Calculated properties

Crystal	Symmetry	Case	Method	Remark	Formation energy [eV]
orthorhombic In3As2Sb	Pmm2	neutral Sb on the In site (SbIn) (site 3 of 4), 24 atoms per supercell, pure elements as reference	BLYP	doubtful: it includes the strain energy of another functional's geometry	1.63